amorphous SiO$_2$ with 4.1 F/nm², ligand transfer F* + Al(CH3)3 → CH3* + AlF(CH3)2, which hands CH3 to a top Si atom (originally bonded to 3 O and 1 F), 1.45 nm² cell by transition-state theory on ωB97M-V//r2SCAN+rVV10 with a CCSD(T) cluster correction (remark: r2SCAN+rVV10 missed its lab check on barriers; one patch of a glass that a learned potential made) → common logarithm of the reaction frequency per free site in s⁻¹ at 150 °C, gas supplied at 1 Torr -6.4, common logarithm of the reaction frequency per free site in s⁻¹ at 250 °C, gas supplied at 1 Torr -5.4, common logarithm of the reaction frequency per free site in s⁻¹ at 350 °C, gas supplied at 1 Torr -4.6, log10 of the rate coefficient in s⁻¹ for crossing the activation barrier from the adsorbed state, 150 °C -1.4, log10 of the rate coefficient in s⁻¹ for crossing the activation barrier from the adsorbed state, 250 °C 0.9, log10 of the rate coefficient in s⁻¹ for crossing the activation barrier from the adsorbed state, 350 °C 2.4
Si(110), with one F on each top Si atom, etch step (*Si)(*SiF)2SiF + HF(g) → (*Si)(*SiF)SiF2 + *SiHF (HF breaking the Si-Si chain bond), 1.25 nm² cell by transition-state theory on HSE06-D3(BJ)//r2SCAN+rVV10 (remark: r2SCAN+rVV10 missed its lab check on barriers) → decadic logarithm of the barrier-crossing frequency per vacant site in s⁻¹ from the gas at 1 Torr and 25 °C -28.5, decadic logarithm of the barrier-crossing frequency per vacant site in s⁻¹ from the gas at 1 Torr and 250 °C -15.0, decadic logarithm of the barrier-crossing frequency per vacant site in s⁻¹ from the gas at 1 Torr and 600 °C -7.7, log₁₀[k(25 °C)/s⁻¹] for reaction from the adsorbed complex -22.1